DFT results

## Ta2NbWSe8 in Pmm2
rVV10 results
DOS near EF (about ±0.4 eV): 0.613 states/eV per atom